First-principles data

Crystal, Symmetry, System, Theory, Remark, Result
TaNb₂W₂Mo, -, "film with its surfaces parallel to the (100) planes, approximately 10 Å thick, indexed in the ordered unit cell, with Al on the outermost Mo sites", BLYP, -, density of states within about 0.2 eV of the Fermi level 0.959 states/eV per atom
PtAu3, P4/mmm, "(110) surface, 8.1 Å film", WC, -, density of states within about 0.2 eV of the Fermi level 0.451 states/eV per atom
tetragonal CaMgGa₂Al, "I4̄m2, tetragonal", "(1 0 0) facet, slab thickness = 6.4 Å", MS0, -, density of states within about 0.2 eV of the Fermi level 0.611 states/eV per atom
Mg₂Ir₃Sb, -, "film with its surfaces parallel to the (101̄0) planes, approximately 8 Å thick, indexed in the ordered unit cell, with Cd on the outermost Mg sites", HSEsol, -, density of states within about 0.2 eV of the Fermi level 0.468 states/eV per atom
tetragonal CaPd₄P₂, "P4₂/mnm, tetragonal", "(0 0 1) facet, slab thickness = 3.7 Å", rev-vdW-DF2, -, density of states within about 0.2 eV of the Fermi level 0.491 states/eV per atom
tetragonal LaPdZnGa₂, "I4̄m2, tetragonal", "(1 0 0) facet, slab thickness = 6.5 Å", PBEsol, -, density of states within about 0.2 eV of the Fermi level 0.677 states/eV per atom
PtAl₂, -, "film with its surfaces parallel to the (311) planes, t ≈ 7 Å, outermost Al atoms replaced with In", WC, -, density of states within about 0.2 eV of the Fermi level 0.522 states/eV per atom
hexagonal CoAl₆Ge₂, "P6̄2m, hexagonal", -, HSE06, -, density of states within about 0.2 eV of the Fermi level 0.165 states/eV per atom
Pt, -, "(10-10) film, about 10 Å thick", LDA, -, density of states within about 0.2 eV of the Fermi level 1.316 states/eV per atom
cubic MnFeAs, "F4̄3m, cubic", -, r2SCAN, doubtful, density of states within about 0.2 eV of the Fermi level 0.811 states/eV per atom; mean Fermi velocity 1.313 10⁵ m/s; spin polarisation near the Fermi level 95.08 %; elastic constant C11 37.28 GPa; elastic constant C12 -23.40 GPa; elastic constant C44 64.52 GPa
MgZrAl, -, "film with its surfaces parallel to the (101̄0) planes, approximately 14 Å thick, indexed in the ordered unit cell, with In on the outermost Al sites", HSE06, "doubtful: the average over energy may be far from the value at the Fermi level itself, and can even change the other way", density of states within about 0.2 eV of the Fermi level 0.581 states/eV per atom
rhombohedral Pt₂NiSi₄, "R3̄m, rhombohedral", -, r2SCAN+rVV10, -, density of states within about 0.2 eV of the Fermi level 0.319 states/eV per atom
orthorhombic In₃SbTe₂, "Immm, orthorhombic", "(1 0 0) facet, slab thickness = 4.3 Å", SCAN+rVV10, doubtful, density of states within about 0.2 eV of the Fermi level 0.516 states/eV per atom
tetragonal CaScSe₂, "P4/mmm, tetragonal", -, PBEsol, -, density of states within about 0.2 eV of the Fermi level 0.405 states/eV per atom; mean Fermi velocity 5.760 10⁵ m/s; shear modulus (Hill average) 44.20 GPa; Young's modulus (Hill average) 109.2 GPa; elastic constant C11 122.8 GPa; elastic constant C12 66.83 GPa
Fe3N2, Pnma, "(001) surface, 22.0 Å film", MGGAC, -, density of states within about 0.2 eV of the Fermi level 0.447 states/eV per atom; spin polarisation near the Fermi level -38.53 %; largest spin moment on one atom 3.418 μB
Ag2In, Pnma, "(010) surface, 6.3 Å film", HSE06, doubtful, density of states within about 0.2 eV of the Fermi level 0.284 states/eV per atom